{"formula": "Cu3Ni2", "sg": "C2/m, monoclinic", "case": "-3% biaxial strain in the (001) plane", "xc": "r²SCAN", "volume per atom [Å^3/atom]": 10.7}